## H diffusion along the coincidence interface of Cu(111) with Ta-terminated trigonal Ta2N(0001), matched at 13:9 surface cells, rotated by 13.9°, Ta2N strained by -1.2% and -1.2%
RPBE results
remark: the same calculation in r2SCAN missed its lab check; an idealized interface
relative energy of substitutional H, referenced to the most stable H state there: 0.54 eV
E(H_i) − E(most stable H state there): 0.00 eV

## H grain-boundary diffusion in fcc Au along the Σ5 (310)[001] symmetric tilt boundary
r²SCAN results
remark: this method missed its lab check
relative energy of substitutional H, referenced to the most stable H state there: 0.05 eV
E(H_i) − E(most stable H state there): 0.00 eV

## diffusive transport of hydrogen in the bulk of rhodium
r2SCAN+rVV10 results
remark: the same calculation in r2SCAN missed its lab check
relative energy of substitutional H, referenced to the most stable H state there: 1.47 eV
E(H_i) − E(most stable H state there): 0.00 eV

## H diffusion along the Σ11 (113)[1-10] symmetric tilt grain boundary in fcc Ir
GGA-PBEsol results
remark: the same calculation in r2SCAN missed its lab check
relative energy of substitutional H, referenced to the most stable H state there: 1.08 eV
E(H_i) − E(most stable H state there): 0.00 eV